Crystal; System; Theory; Remark; Result
clean C54-TiSi2(001); "reaction Ru(chd)(CO)3 → C9H7O3Ru* + H* (by C-H scission; Ru(chd)(CO)3 = tricarbonyl(1,3-cyclohexadiene)ruthenium), A = 1.57 nm², P = 10 Pa"; transition-state theory on r²SCAN+rVV10; "this method missed its lab check on sticking probabilities; assumes that the H is carried off; includes a rearrangement of the surface; the adsorbed molecule has a nearly broken bond; the product is barely a minimum; the slab has a lower form; with estimated vibrations"; "log10(r_net / s⁻¹) per site at 150 °C, competing reactions neglected 3.3; log10(r_net / s⁻¹) per site at 250 °C, competing reactions neglected 4.1; log10(r_net / s⁻¹) per site at 350 °C, competing reactions neglected 4.1; log10(r_net / s⁻¹) per site at 450 °C, competing reactions neglected 4.1"
bare (110) face of molybdenum; "tetrakis(dimethylamido)hafnium adsorbed on a full inhibitor layer of butanal (bound by butanal → C4H7O* + ½ H2; 5.9 per nm²), slab cell with a surface area of 1.54 nm²"; transition-state theory on optB88-vdW//r²SCAN+rVV10; "not checked against measurements; with estimated vibrations"; "log10 of the first-order rate constant for molecular desorption in s⁻¹ at 150 °C 11.2; log10 of the first-order rate constant for molecular desorption in s⁻¹ at 250 °C 12.7"
gaseous HfCp(NH2)3⁺; doublet, cation of: triamido(cyclopentadienyl)hafnium; ωB97X-D3(BJ); -; "Hirshfeld atomic charge of Hf 0.75 e; Hirshfeld charge of the cyclopentadienyl ligand 0.17 e; lowest Hirshfeld group charge among the amido ligands -0.10 e; highest Hirshfeld charge on an NH2 ligand 0.09 e; net Hirshfeld spin population at the Hf site -0.04; Hirshfeld spin density on the cyclopentadienyl ligand 0.01"
Al interstitial in a-AlN; energetically preferred site of each cell, arithmetic mean over cells; PBEsol on r²SCAN geometries; "not checked against measurements; a learned potential made the glass; charge or spin leaves the guest in some cells; an electronic state is unsure"; (1+/0) defect level above the top of the valence band 2.08 eV